crystal & system & theory & Zr(central)–O(leaving) bond length [Å] & imaginary-mode frequency ν$_i$ (magnitude) [cm^-1] & forming Zr–O bond distance [Å] & entering group–reaction centre–leaving group angle [degrees] \\
\hline
third transition state for Zr–O bond cleavage in Zr(OH)F$_2$-OZr(OH)$_3$ (ZrO$_2$ cluster model) by H$_3$PO$_4$ in water & 3 further explicit waters, etchant at 1 mol/L, a path on which the metal first binds the new group; at this point: Zr-O forms & B3LYP-D4/C-PCM & 2.134 & 105 & 3.046 & 78 \\